With BLYP, we obtain for PdAuAgIn (F$\bar{4}$3m) a DOS within ~0.2 eV of E$_{F}$ of 0.369 states/eV per atom and an average electron speed at the Fermi level of 10.50 10⁵ m/s. Calculations on Rh5Pt (P-62m) (on the lattice of Pd5Pt) with HSE06 yield a DOS within ~0.2 eV of E$_{F}$ of 1.287 states/eV per atom.